hydroxylated α-quartz SiO2(0001) (9.7 geminal OH/nm²), Mo atom (bonded to O and 4 Cl, and to O of the surface) of intact adsorbed MoOCl4, at a coverage of 0.70/nm²; PBEsol ΔSCF on r²SCAN+rVV10 geometries (remark: its lab check passed, but had no case like this; its calibration, in a metal, may not carry over; less sure, as electrons probably drifted into a level that the hole pulls down; functionals disagree widely; less sure for a transition metal in a compound); BE(Mo 3d5/2) relative to E_vac of the surface prior to adsorption (single-line experimental calibration) 238.64 eV